First-principles data

non-crystalline In–Ga–Zn oxide with [In]:[Ga]:[Zn] = 4:2:3, O atom (bonded to 2 In and 2 Zn at 1.98 to 2.13 Å), sample 4, generated by quenching, no defect introduced by DFT (r2SCAN) (remark: such values missed their lab check; a learned potential made the glass) => electric quadrupole coupling constant C_Q of the O-17 nucleus 3.12 MHz, asymmetry parameter η of the electric field gradient tensor 0.73
hydroxylated monoclinic-phase ZrO2 (-111), bridging OH site density 4.5 per nm², reaction O-Hf(C5H5)(NMe2)2* + H2O → O-Hf(C5H5)(NMe2)(OH)* + HNMe2 (co-reactant's ligand exchange; following O-H* + HfCp(NMe2)3 → O-Hf(C5H5)(NMe2)2* + HNMe2; the grafted Hf is bonded to two O of the surface), slab model with a 1.33 nm² lateral cell by r²SCAN+rVV10 (remark: this method missed its lab check on barriers; a higher saddle may lie on the way; the barrier may be largely the molecule's release from another site) => surface reaction barrier from the adsorbed reactant, E_act 0.81 eV, TS energy vs. separated reactants -0.43 eV, activation energy of the reverse reaction starting from the adsorbed products 1.11 eV, overall barrier height, largest energy difference between any state and a later, higher one, counting desorption 1.01 eV